Simulation summary

RPBE run on undercoordinated Si atom with three O neighbours near the interface in model 2 of SiO2 on Si(001), 2.6 Å into the amorphous SiO2 from interface 1, total charge 0, reaction: Si-H → bare Si + H on a nearby anion (remark: one path at one site in one model; the same calculation in HSE06 missed its lab check) finished: forward activation energy = 3.34 eV
HSE06 run on vacant O site near the boundary between Al2O3 and GaN(0001), 4.8 Å into the amorphous Al2O3 from interface 1, the Ga face, (0001), of GaN against Al2O3, total charge +1, reaction: H in the O vacancy → the vacancy + H on a nearby anion (remark: one path at one site in one model; not checked against measurements) finished: forward activation energy = 2.03 eV, backward barrier = 1.28 eV, ΔE = E_final − E_initial = 0.75 eV
r2SCAN+rVV10 run on near-interface N dangling bond with three Ga back bonds for Si3N4 on polar-oriented GaN, 0.9 Å into the GaN from interface 2, the N face, (000-1), of GaN against Si3N4, total charge 0, reaction: N• + H2 → N-H + H (remark: one path at one site in one model; the released atom ends up bonded, not free; an end point may not be fully relaxed; not checked against measurements) finished: forward activation energy = 0.26 eV, backward barrier = 0.86 eV, ΔE = E_final − E_initial = -0.59 eV
HISS run on oxygen vacancy near the a-HfO2/a-InGaZn4O7 interface, 5.5 Å into the amorphous HfO2 from interface 2, total charge +2, reaction: H in the O vacancy + H on a nearby anion → the vacancy + H2 (remark: one path at one site in one model; the H2 is bound to the site; more than one step, with one saddle converged; the reactants have a lower arrangement; not checked against measurements) finished: forward activation energy = 1.89 eV
RPBE run on Si dangling bond with two C back-bonds and one N back-bond near the nitridated SiO2/4H-SiC(11-20) interface, 0.6 Å into the 4H-SiC from interface 1, total charge 0, reaction: Si-H → bare Si + H on a nearby anion (remark: one path at one site in one model; the same calculation in HSE06 missed its lab check) finished: forward activation energy = 2.65 eV
HISS run on Si4O5N2 on a Si(001) substrate, Si dangling bond (backed by three Si, a centre of the Pb family) near the interface, 0.9 Å into the Si from interface 1, total charge -1, reaction: Si-H + H in a bond of the channel → bare Si + H2 (remark: one path at one site in one model; the bonds that change differ from those named; the same calculation in HSE06 missed its lab check) finished: forward activation energy = 0.85 eV, backward barrier = 0.36 eV, ΔE = E_final − E_initial = 0.49 eV
HISS run on near-interface Si dangling bond with three Si back-bonds at Al2O3/Si(001), 0.9 Å into the Si from interface 1, the upper (001) face of Si against Al2O3, total charge 0, reaction: Si• + H2 → Si-H + H (remark: one path at one site in one model; the bonds that change differ from those named; the released atom ends up bonded, not free; the same calculation in HSE06 missed its lab check) finished: forward activation energy = 1.04 eV, backward barrier = 1.70 eV, ΔE = E_final − E_initial = -0.66 eV
HISS run on SiO2 on Si0.75Ge0.25(001) strained to Si, Si dangling bond (backed by two Si and one Ge, a centre of the Pb family) near the interface, 0.9 Å into the Si0.75Ge0.25 from interface 1, total charge 0, reaction: Si-H + H2O → Si-OH + H2 (remark: one path at one site in one model; an end point may not be fully relaxed; the reactants have a lower arrangement; not checked against measurements) finished: forward activation energy = 1.60 eV, ΔE = E_final − E_initial = -0.37 eV